Relaxed structures from a DFT study of Ti(CH3)Cl adsorbed on Al-terminated Al3Ti(110) precovered with 5.7 Al(CH3) per nm²

They can include metastable forms and reference structures, such as a clean host or a free molecule. Learned potentials proposed many of the starting structures, and made any amorphous part.

A slab (Al74C9ClH27Ti19), relaxed in rev-vdW-DF2 with the first 48 atoms held:
130
Lattice="10.842 0 0 -2.7105 12.9145 0 0 0 25" pbc="T T F"
Al 1.355 2.152 6
Al 4.066 2.152 6
Al 6.776 2.152 6
Al 9.487 2.152 6
Al -1.355 6.457 6
Al 1.355 6.457 6
Al 4.066 6.457 6
Al 6.776 6.457 6
Al -1.355 10.762 6
Al 1.355 10.762 6
Al 4.066 10.762 6
Al 6.776 10.762 6
Al 0 0 7.355
Ti 2.711 0 7.355
Al 5.421 0 7.355
Ti 8.132 0 7.355
Ti 0 4.305 7.355
Al 2.71 4.305 7.355
Ti 5.421 4.305 7.355
Al 8.132 4.305 7.355
Al 0 8.61 7.355
Ti 2.711 8.61 7.355
Al 5.421 8.61 7.355
Ti 8.131 8.61 7.355
Al 1.355 2.152 8.71
Al 4.066 2.152 8.71
Al 6.776 2.152 8.71
Al 9.487 2.152 8.71
Al -1.355 6.457 8.71
Al 1.355 6.457 8.71
Al 4.066 6.457 8.71
Al 6.776 6.457 8.71
Al -1.355 10.762 8.71
Al 1.355 10.762 8.71
Al 4.066 10.762 8.71
Al 6.776 10.762 8.71
Ti 0 0 10.066
Al 2.711 0 10.066
Ti 5.421 0 10.066
Al 8.132 0 10.066
Al 0 4.305 10.066
Ti 2.71 4.305 10.066
Al 5.421 4.305 10.066
Ti 8.132 4.305 10.066
Ti 0 8.61 10.066
Al 2.711 8.61 10.066
Ti 5.421 8.61 10.066
Al 8.131 8.61 10.066
Al 1.338 2.123 11.426
Al 9.493 2.129 11.436
Al 4.063 2.165 11.413
Al 6.789 2.159 11.417
Al 1.346 6.448 11.421
Al 4.055 6.446 11.417
Al -1.353 6.455 11.378
Al 6.789 6.467 11.402
Al -1.355 10.777 11.425
Al 1.361 10.771 11.382
Al 4.068 10.757 11.388
Al 6.777 10.767 11.433
Ti 2.735 0.032 12.744
Al 2.704 4.238 12.723
Ti -0.031 4.269 12.727
Ti 5.479 4.329 12.692
Al -0.037 8.62 12.712
Al 0.006 0.004 12.846
Ti 8.118 0.021 12.762
Ti 8.132 8.56 12.812
Al 5.428 0.133 12.935
Al 5.445 8.578 12.916
Al 8.132 4.245 12.978
Ti 2.689 8.602 12.955
Al -1.282 6.445 13.998
Al 1.388 10.934 13.988
Al 4.091 10.923 13.991
Al 4.053 2.225 14.116
Al 1.41 6.209 14.128
Al 4.077 6.25 14.067
Al -1.287 10.73 14.109
Al 6.806 10.706 14.107
Al 1.388 2.142 14.239
Al 9.51 2.073 14.183
Al 6.749 2.175 14.245
Al 6.833 6.453 14.166
Al 0.764 8.576 15.2
Ti 5.449 4.268 15.405
Al 3.828 8.569 15.36
Al 0.07 4.233 15.509
Al -0.362 12.818 15.548
Al 5.928 12.744 15.566
Al 2.785 4.255 15.721
C 6.687 2.555 16.342
Al 8.221 11.369 16.312
Al 0.039 1.189 16.453
Cl 6.829 5.977 16.513
H 6.669 1.488 16.598
H 7.637 2.972 16.713
H 4.384 0.696 16.977
H 5.87 2.939 16.998
C 0.398 8.584 17.148
H 3.756 12.356 17.064
C 0.851 12.895 17.138
C 4.848 12.367 17.215
C -0.724 4.737 17.265
H -0.922 5.821 17.266
C 4.283 8.598 17.277
H 1.302 11.91 17.343
H -0.658 8.356 17.351
H 5.364 8.749 17.425
H 9.168 4.226 17.48
C 3.808 4.338 17.505
H 1.018 7.819 17.642
H 0.63 9.564 17.591
H 5.143 11.363 17.561
H 4.01 7.637 17.741
H 4.818 4.699 17.76
H 7.905 9.291 17.825
H 3.743 9.405 17.795
H 7.785 0.156 18.033
H 3.014 0.289 18.043
H 3.651 3.378 18.024
H 3.14 5.09 17.968
C 8.104 10.359 18.014
H -0.024 4.518 18.084
C 0.099 1.625 18.393
H 0.946 2.283 18.644
H -1.803 10.432 18.59
H 7.286 10.749 18.64
H 10.018 2.115 18.737
H 0.218 0.691 18.966

A slab (Al74C9ClH27Ti19), relaxed in rev-vdW-DF2 with the first 48 atoms held:
130
Lattice="10.842 0 0 -2.7105 12.9145 0 0 0 25" pbc="T T F"
Al 1.355 2.152 6
Al 4.066 2.152 6
Al 6.776 2.152 6
Al 9.487 2.152 6
Al -1.355 6.457 6
Al 1.355 6.457 6
Al 4.066 6.457 6
Al 6.776 6.457 6
Al -1.355 10.762 6
Al 1.355 10.762 6
Al 4.066 10.762 6
Al 6.776 10.762 6
Al 0 0 7.355
Ti 2.711 0 7.355
Al 5.421 0 7.355
Ti 8.132 0 7.355
Ti 0 4.305 7.355
Al 2.71 4.305 7.355
Ti 5.421 4.305 7.355
Al 8.132 4.305 7.355
Al 0 8.61 7.355
Ti 2.711 8.61 7.355
Al 5.421 8.61 7.355
Ti 8.131 8.61 7.355
Al 1.355 2.152 8.71
Al 4.066 2.152 8.71
Al 6.776 2.152 8.71
Al 9.487 2.152 8.71
Al -1.355 6.457 8.71
Al 1.355 6.457 8.71
Al 4.066 6.457 8.71
Al 6.776 6.457 8.71
Al -1.355 10.762 8.71
Al 1.355 10.762 8.71
Al 4.066 10.762 8.71
Al 6.776 10.762 8.71
Ti 0 0 10.066
Al 2.711 0 10.066
Ti 5.421 0 10.066
Al 8.132 0 10.066
Al 0 4.305 10.066
Ti 2.71 4.305 10.066
Al 5.421 4.305 10.066
Ti 8.132 4.305 10.066
Ti 0 8.61 10.066
Al 2.711 8.61 10.066
Ti 5.421 8.61 10.066
Al 8.131 8.61 10.066
Al 1.336 2.126 11.432
Al 9.487 2.125 11.428
Al 4.052 2.167 11.386
Al 6.771 2.159 11.425
Al 1.344 6.442 11.428
Al 4.045 6.446 11.403
Al 6.761 6.465 11.428
Al 9.477 6.46 11.385
Al -1.353 10.78 11.426
Al 1.367 10.78 11.389
Al 4.072 10.755 11.387
Al 6.78 10.768 11.432
Ti 2.742 0.018 12.745
Ti 8.13 0.02 12.748
Al 2.655 4.248 12.724
Ti -0.073 4.284 12.709
Al -0.044 8.626 12.699
Ti 5.385 4.318 12.792
Al 8.074 4.277 12.795
Ti 8.127 8.582 12.785
Al 5.449 0.094 12.921
Ti 2.683 8.61 12.942
Al 5.447 8.614 12.919
Al -2.7 12.891 12.859
Al 4.089 2.155 14.009
Al 4.101 6.345 14.021
Al -1.327 6.445 13.999
Al 1.381 10.917 14.003
Al 4.098 10.932 13.989
Al 1.415 6.25 14.136
Al -1.307 10.716 14.122
Al 6.8 10.684 14.125
Al 1.438 2.099 14.226
Al 9.508 2.122 14.162
Al 6.812 2.224 14.217
Al 6.827 6.44 14.22
Al 0.644 8.587 15.201
Al 0.184 4.185 15.398
Al 3.745 8.645 15.37
Ti 8.29 4.254 15.451
Al -0.357 12.773 15.542
Al 5.879 12.767 15.511
Al 2.94 4.281 15.566
C 6.803 2.801 16.308
Al 8.167 11.41 16.317
Al 0.014 1.236 16.416
H 6.346 1.809 16.463
H 6.047 3.539 16.607
Cl 7.039 6.137 16.577
H 7.643 2.787 17.043
H 3.696 12.589 17
H 4.254 0.778 17.072
C -0.826 4.73 17.122
C 0.325 8.573 17.16
C 4.782 12.554 17.176
C 0.798 12.887 17.171
H -0.823 5.819 17.27
C 4.233 8.613 17.278
H 1.347 11.946 17.342
C 3.62 4.268 17.438
H -0.723 8.323 17.38
H 5.317 8.76 17.404
H 9.08 4.337 17.572
H 4.522 4.887 17.559
H 0.974 7.822 17.639
H 0.542 9.557 17.603
H 5.017 11.563 17.599
H 3.965 7.646 17.731
H 3.84 3.248 17.792
H -0.054 4.301 17.783
H 3.708 9.413 17.823
H 7.74 0.387 17.947
H 7.891 9.366 17.88
C 8.064 10.442 18.046
H 2.912 0.18 18.074
H 2.834 4.689 18.088
C 0.108 1.667 18.361
H 0.949 2.336 18.602
H -1.851 10.549 18.628
H 10.024 2.127 18.742
H 7.231 10.828 18.655
H 0.261 0.73 18.922

A slab (Al74C9ClH27Ti19, net moment 0.3 μB), relaxed in rev-vdW-DF2 with the first 48 atoms held:
130
Lattice="10.842 0 0 -2.7105 12.9145 0 0 0 25" pbc="T T F"
Al 1.355 2.152 6
Al 4.066 2.152 6
Al 6.776 2.152 6
Al 9.487 2.152 6
Al -1.355 6.457 6
Al 1.355 6.457 6
Al 4.066 6.457 6
Al 6.776 6.457 6
Al -1.355 10.762 6
Al 1.355 10.762 6
Al 4.066 10.762 6
Al 6.776 10.762 6
Al 0 0 7.355
Ti 2.711 0 7.355
Al 5.421 0 7.355
Ti 8.132 0 7.355
Ti 0 4.305 7.355
Al 2.71 4.305 7.355
Ti 5.421 4.305 7.355
Al 8.132 4.305 7.355
Al 0 8.61 7.355
Ti 2.711 8.61 7.355
Al 5.421 8.61 7.355
Ti 8.131 8.61 7.355
Al 1.355 2.152 8.71
Al 4.066 2.152 8.71
Al 6.776 2.152 8.71
Al 9.487 2.152 8.71
Al -1.355 6.457 8.71
Al 1.355 6.457 8.71
Al 4.066 6.457 8.71
Al 6.776 6.457 8.71
Al -1.355 10.762 8.71
Al 1.355 10.762 8.71
Al 4.066 10.762 8.71
Al 6.776 10.762 8.71
Ti 0 0 10.066
Al 2.711 0 10.066
Ti 5.421 0 10.066
Al 8.132 0 10.066
Al 0 4.305 10.066
Ti 2.71 4.305 10.066
Al 5.421 4.305 10.066
Ti 8.132 4.305 10.066
Ti 0 8.61 10.066
Al 2.711 8.61 10.066
Ti 5.421 8.61 10.066
Al 8.131 8.61 10.066
Al 1.334 2.128 11.433
Al 9.485 2.124 11.435
Al 4.051 2.165 11.389
Al 6.77 2.153 11.414
Al 1.344 6.443 11.428
Al 4.046 6.446 11.399
Al 6.764 6.468 11.441
Al 9.48 6.464 11.394
Al -1.355 10.783 11.427
Al 1.367 10.782 11.387
Al 4.074 10.75 11.384
Al 6.78 10.767 11.432
Ti 2.735 0.019 12.745
Ti 8.12 0.015 12.747
Ti -0.073 4.288 12.718
Al 2.653 4.251 12.724
Al -0.034 8.628 12.68
Ti 5.38 4.297 12.793
Al 8.071 4.294 12.789
Ti 8.136 8.595 12.784
Al 5.436 0.069 12.909
Ti 2.693 8.613 12.915
Al 5.46 8.601 12.945
Al -2.709 12.905 12.856
Al 4.085 2.138 14.019
Al 4.126 6.351 14.01
Al -1.291 6.465 14.02
Al 1.373 10.9 14.007
Al 4.091 10.915 13.987
Al 1.449 6.298 14.134
Al -1.309 10.733 14.124
Al 6.792 10.708 14.119
Al 1.425 2.113 14.228
Al 9.486 2.146 14.173
Al 6.79 2.181 14.192
Al 6.857 6.388 14.256
Al 0.51 8.593 15.201
Al 0.232 4.239 15.399
Ti 8.335 4.381 15.424
Al 3.627 8.623 15.372
Al 2.988 4.298 15.549
Al 5.853 12.798 15.524
Al -0.377 12.798 15.553
Al 8.156 11.423 16.313
Al -0.004 1.245 16.414
C 6.972 6.166 16.35
H 6.878 7.268 16.421
Cl 6.834 2.848 16.556
H 6.077 5.721 16.805
H 7.84 5.976 17.012
H 3.674 12.732 16.986
H 4.24 0.809 17.075
C -0.765 4.683 17.148
C 0.28 8.583 17.175
C 4.744 12.549 17.167
C 0.792 12.908 17.168
C 4.109 8.613 17.284
H 1.354 11.971 17.321
H -0.709 5.759 17.369
H -0.76 8.331 17.434
H 5.173 8.862 17.425
C 3.562 4.212 17.45
H 9.102 4.287 17.509
H 4.866 11.512 17.519
H 4.651 4.26 17.582
H 0.947 7.836 17.632
H 0.507 9.57 17.605
H 3.926 7.624 17.733
H -0.062 4.171 17.824
H 3.512 9.36 17.83
H 3.211 3.265 17.892
H 7.862 9.375 17.88
H 7.778 0.306 17.978
H 3.097 5.043 18.007
C 8.024 10.454 18.041
H 2.909 0.178 18.078
C 0.057 1.627 18.37
H -1.905 10.569 18.645
H 7.175 10.836 18.628
H 9.957 2.066 18.735
H 0.885 2.294 18.655
H 0.204 0.675 18.907

A slab (Al74C9ClH27Ti19), relaxed in rev-vdW-DF2 with the first 48 atoms held:
130
Lattice="10.842 0 0 -2.7105 12.9145 0 0 0 25" pbc="T T F"
Al 1.355 2.152 6
Al 4.066 2.152 6
Al 6.776 2.152 6
Al 9.487 2.152 6
Al -1.355 6.457 6
Al 1.355 6.457 6
Al 4.066 6.457 6
Al 6.776 6.457 6
Al -1.355 10.762 6
Al 1.355 10.762 6
Al 4.066 10.762 6
Al 6.776 10.762 6
Al 0 0 7.355
Ti 2.711 0 7.355
Al 5.421 0 7.355
Ti 8.132 0 7.355
Ti 0 4.305 7.355
Al 2.71 4.305 7.355
Ti 5.421 4.305 7.355
Al 8.132 4.305 7.355
Al 0 8.61 7.355
Ti 2.711 8.61 7.355
Al 5.421 8.61 7.355
Ti 8.131 8.61 7.355
Al 1.355 2.152 8.71
Al 4.066 2.152 8.71
Al 6.776 2.152 8.71
Al 9.487 2.152 8.71
Al -1.355 6.457 8.71
Al 1.355 6.457 8.71
Al 4.066 6.457 8.71
Al 6.776 6.457 8.71
Al -1.355 10.762 8.71
Al 1.355 10.762 8.71
Al 4.066 10.762 8.71
Al 6.776 10.762 8.71
Ti 0 0 10.066
Al 2.711 0 10.066
Ti 5.421 0 10.066
Al 8.132 0 10.066
Al 0 4.305 10.066
Ti 2.71 4.305 10.066
Al 5.421 4.305 10.066
Ti 8.132 4.305 10.066
Ti 0 8.61 10.066
Al 2.711 8.61 10.066
Ti 5.421 8.61 10.066
Al 8.131 8.61 10.066
Al 1.336 2.126 11.432
Al 9.487 2.124 11.428
Al 4.052 2.167 11.386
Al 6.771 2.159 11.425
Al 1.344 6.442 11.428
Al 4.045 6.446 11.403
Al 6.761 6.465 11.428
Al 9.477 6.46 11.385
Al -1.353 10.78 11.425
Al 1.367 10.78 11.389
Al 4.072 10.755 11.387
Al 6.78 10.768 11.432
Ti 2.742 0.018 12.745
Ti 8.13 0.02 12.748
Al 2.655 4.248 12.724
Ti -0.073 4.284 12.709
Al -0.044 8.626 12.698
Ti 5.386 4.318 12.792
Al 8.074 4.277 12.795
Ti 8.127 8.582 12.785
Al 5.449 0.094 12.921
Ti 2.683 8.61 12.942
Al 5.447 8.613 12.919
Al -2.7 12.891 12.858
Al 4.09 2.155 14.009
Al 4.101 6.344 14.021
Al -1.326 6.445 13.999
Al 1.381 10.917 14.004
Al 4.098 10.931 13.989
Al 1.415 6.25 14.136
Al -1.307 10.716 14.122
Al 6.8 10.684 14.124
Al 1.438 2.099 14.226
Al 9.508 2.121 14.162
Al 6.813 2.224 14.217
Al 6.827 6.44 14.22
Al 0.641 8.587 15.201
Al 0.185 4.185 15.398
Al 3.744 8.644 15.37
Ti 8.291 4.254 15.451
Al -0.358 12.773 15.543
Al 5.878 12.766 15.511
Al 2.941 4.28 15.567
C 6.805 2.801 16.308
Al 8.167 11.409 16.317
Al 0.012 1.235 16.416
H 6.347 1.809 16.463
H 6.049 3.54 16.608
Cl 7.04 6.138 16.577
H 7.645 2.786 17.042
H 3.694 12.587 16.999
H 4.267 0.767 17.062
C -0.825 4.729 17.122
C 0.322 8.572 17.16
C 4.78 12.551 17.175
C 0.797 12.89 17.171
H -0.822 5.819 17.27
C 4.238 8.61 17.276
C 3.62 4.263 17.439
H -0.726 8.317 17.379
H 5.321 8.762 17.4
H 1.329 11.942 17.357
H 9.081 4.337 17.572
H 4.52 4.887 17.562
H 0.973 7.824 17.64
H 0.533 9.557 17.603
H 5.015 11.561 17.597
H 3.977 7.64 17.728
H 3.846 3.242 17.788
H -0.054 4.299 17.783
H 3.711 9.405 17.826
H 7.737 0.384 17.947
H 7.893 9.361 17.874
C 8.061 10.437 18.043
H 2.913 0.205 18.07
H 2.832 4.676 18.091
C 0.103 1.665 18.362
H 0.943 2.335 18.605
H -1.856 10.546 18.629
H 7.225 10.817 18.65
H 10.019 2.124 18.742
H 0.257 0.728 18.922

A slab (Al74C8H24Ti18), relaxed in rev-vdW-DF2 with the first 48 atoms held:
124
Lattice="10.842 0 0 -2.7105 12.9145 0 0 0 25" pbc="T T F"
Al 1.355 2.152 6
Al 4.066 2.152 6
Al 6.776 2.152 6
Al 9.487 2.152 6
Al -1.355 6.457 6
Al 1.355 6.457 6
Al 4.066 6.457 6
Al 6.776 6.457 6
Al -1.355 10.762 6
Al 1.355 10.762 6
Al 4.066 10.762 6
Al 6.776 10.762 6
Al 0 0 7.355
Ti 2.711 0 7.355
Al 5.421 0 7.355
Ti 8.132 0 7.355
Ti 0 4.305 7.355
Al 2.71 4.305 7.355
Ti 5.421 4.305 7.355
Al 8.132 4.305 7.355
Al 0 8.61 7.355
Ti 2.711 8.61 7.355
Al 5.421 8.61 7.355
Ti 8.131 8.61 7.355
Al 1.355 2.152 8.71
Al 4.066 2.152 8.71
Al 6.776 2.152 8.71
Al 9.487 2.152 8.71
Al -1.355 6.457 8.71
Al 1.355 6.457 8.71
Al 4.066 6.457 8.71
Al 6.776 6.457 8.71
Al -1.355 10.762 8.71
Al 1.355 10.762 8.71
Al 4.066 10.762 8.71
Al 6.776 10.762 8.71
Ti 0 0 10.066
Al 2.711 0 10.066
Ti 5.421 0 10.066
Al 8.132 0 10.066
Al 0 4.305 10.066
Ti 2.71 4.305 10.066
Al 5.421 4.305 10.066
Ti 8.132 4.305 10.066
Ti 0 8.61 10.066
Al 2.711 8.61 10.066
Ti 5.421 8.61 10.066
Al 8.131 8.61 10.066
Al 1.334 2.128 11.446
Al 9.478 2.145 11.438
Al 4.062 2.157 11.395
Al 6.778 2.168 11.383
Al 1.349 6.445 11.443
Al 4.054 6.45 11.413
Al 6.778 6.456 11.415
Al 9.479 6.455 11.394
Al -1.356 10.773 11.431
Al 1.356 10.763 11.378
Al 4.064 10.756 11.377
Al 6.779 10.777 11.442
Ti 2.724 0.015 12.731
Ti 8.116 0.023 12.726
Al 2.687 4.237 12.726
Ti -0.054 4.286 12.713
Ti 5.418 4.3 12.795
Al -0.048 8.622 12.787
Al 5.452 8.621 12.847
Ti 8.12 8.593 12.805
Al 10.84 -0.001 12.862
Al 5.423 0.071 12.851
Al 8.103 4.269 12.967
Ti 2.702 8.613 12.973
Al 4.082 2.109 14.044
Al 6.753 2.138 14.033
Al -1.355 6.452 14.023
Al 1.36 10.944 13.985
Al 4.07 10.96 13.973
Al 1.399 6.193 14.144
Al 4.099 6.317 14.05
Al 6.79 6.447 14.081
Al -1.336 10.746 14.127
Al 6.749 10.752 14.14
Al 9.477 2.123 14.18
Al 1.414 2.165 14.261
Al 1.035 8.576 15.25
Al 4.098 8.656 15.31
Al -0.027 4.232 15.446
Al 2.894 4.252 15.546
Al -0.407 12.828 15.549
Al 5.862 12.869 15.56
Al 8.149 11.435 16.33
Al 0.014 1.252 16.442
H 4.393 0.639 16.948
H 3.799 12.202 17.026
C 0.809 12.907 17.13
C 4.644 12.898 17.142
H 4.856 4.32 17.233
C -0.795 4.766 17.201
H -0.947 5.858 17.211
C 0.538 8.627 17.165
C 4.636 8.67 17.209
H 6.933 0.991 17.294
C 3.775 4.135 17.325
H -0.543 8.477 17.298
H 5.732 8.657 17.308
H 9.071 4.282 17.367
H 1.189 11.903 17.382
H 0.809 9.59 17.624
H 1.067 7.824 17.702
H 4.231 7.787 17.727
H 4.259 9.575 17.71
H 3.627 3.138 17.77
H 8.081 9.371 17.899
H 2.99 0.377 18.017
H -0.136 4.51 18.042
H 3.348 4.887 18.009
C 8.105 10.461 18.057
H 5.188 12.623 18.059
C 0.101 1.685 18.381
H 0.93 2.372 18.613
H 7.214 10.735 18.642
H 10.009 2.14 18.741
H -1.845 10.692 18.66
H 0.266 0.756 18.95
